Calculated properties

At the r²SCAN level, ZnO (P63mc) with Ge on 2.08% of the Zn sites (8.8×10²⁰ cm⁻³) (periodic array of neutral dopants, at the undoped r2SCAN lattice, no spin-orbit coupling) (remark: not checked against measurements) shows an EF − E_CBM of the pure host at equal electron concentration with a homogeneous compensating background charge of 1.481 eV.

According to LAK on r²SCAN geometries, β-Ga2O3 (C2/m) with Sn on 1.67% of the Ga sites (6.3×10²⁰ cm⁻³) (periodic array of neutral dopants, site beside 6 O, at the undoped r2SCAN lattice, site symmetry m, no spin-orbit coupling) (remark: not checked against measurements) has an EF relative to the CB edge of 0.812 eV.

At the HSE06 on r²SCAN geometries level, Bi-substituted SiGe (F-43m, 1.56% Bi occupancy on the Ge site, 3.7×10²⁰ cm⁻³) (chemically ordered alloy, periodic neutral impurities, r2SCAN lattice of the undoped host, spin-orbit coupling neglected) (remark: not checked against measurements) shows an EF relative to the CB edge of 0.133 eV.

According to LAK on r²SCAN geometries, H-substituted In2O3 (Ia-3, 2.08% of O atoms replaced, dopant density 9.5×10²⁰ cm⁻³) (neutral dopants arranged periodically, fixed undoped r2SCAN cell, without spin-orbit interaction) (remark: not checked against measurements) has an EF − E_CBM of the pure host at equal electron concentration with a homogeneous compensating background charge of 1.174 eV.

At the r²SCAN level, GaN (hexagonal, P63mc) with 2.78% S occupancy on the N site (1.2×10²¹ cm⁻³) (neutral dopants arranged periodically, fixed undoped r2SCAN cell, without spin-orbit interaction) (remark: not checked against measurements) shows an EF − E_CBM of the pure host at equal electron concentration with a homogeneous compensating background charge of 1.343 eV.

According to LAK on r²SCAN geometries, Sb-substituted SiGe (F-43m, 3.12% Sb occupancy on the Ge site, 7.3×10²⁰ cm⁻³) (chemically ordered alloy, periodic neutral impurities, r2SCAN lattice of the undoped host, spin-orbit coupling neglected) (remark: not checked against measurements) has an EF − E_CBM of the pure host at equal electron concentration with a homogeneous compensating background charge of 0.226 eV.

According to r²SCAN, InAs (F-43m) with Ge on 3.12% of the In sites (5.6×10²⁰ cm⁻³) (periodic array of neutral dopants, at the undoped r2SCAN+rVV10 lattice, no spin-orbit coupling) (remark: not checked against measurements; the sampled k-points may miss some valleys) has an EF − E_CBM of the pure host at equal electron concentration with a homogeneous compensating background charge of 1.312 eV.

At the LAK on r²SCAN geometries level, Sn-substituted GaAs (F-43m, 3.12% Sn occupancy on the Ga site, 6.9×10²⁰ cm⁻³) (neutral dopants arranged periodically, fixed undoped r2SCAN cell, without spin-orbit interaction) (remark: not checked against measurements) shows a Fermi level position above the conduction band edge of the undoped host in the rigid-band approximation (RBA) at the same electron count of 0.593 eV and a rigid-band DOS at EF of the host at the same n-type carrier concentration of 4.2e+21 per eV per cm³.

At the LAK on r²SCAN geometries level, Fd-3m Si with [Te_Si] = 1.5×10²¹ cm⁻³ (3.12% of lattice sites) (neutral dopants arranged periodically, fixed undoped r2SCAN cell, without spin-orbit interaction) (remark: not checked against measurements) shows a Fermi level position above the conduction band edge of the undoped host in the rigid-band approximation (RBA) at the same electron count of 0.507 eV and a rigid-band DOS at EF of the host at the same n-type carrier concentration of 1e+22 per eV per cm³.

At the LAK on r²SCAN geometries level, ZnO (hexagonal, P63mc) with 2.78% Mo occupancy on the Zn site (1.2×10²¹ cm⁻³) (periodic doping, neutral charge state, lattice vectors held at pristine r2SCAN values, 3m symmetry at the dopant, SOC off) (remark: not checked against measurements) shows a Fermi level position above the conduction band edge of the undoped host in the rigid-band approximation (RBA) at the same electron count of 1.645 eV and a rigid-band DOS at EF of the host at the same n-type carrier concentration of 3.1e+21 per eV per cm³.

At the HSE06 on r²SCAN geometries level, SiGe (space group F-43m) doped with Sb to 1.5×10²¹ cm⁻³ (6.25% substitution of Si) (chemically ordered alloy, periodic neutral impurities, r2SCAN lattice of the undoped host, spin-orbit coupling neglected) (remark: not checked against measurements) shows a Fermi level position above the conduction band edge of the undoped host in the rigid-band approximation (RBA) at the same electron count of 0.370 eV and a rigid-band DOS at EF of the host at the same n-type carrier concentration of 6.8e+21 per eV per cm³.

At the r²SCAN level, InGaZnO4 (R3m) containing 1.4×10²¹ cm⁻³ of Ce_Ga defects (11.1% of Ga sites) (Ga and Zn on separate crystal planes, periodically arranged neutral dopants, cell fixed to the undoped r2SCAN one, spin-orbit interaction omitted) (remark: not checked against measurements; the band is ill-defined, so it's taken as rigid; dopant states pin the Fermi level, so the carrier count is an estimate) shows an EF relative to the CB edge of 0.659 eV.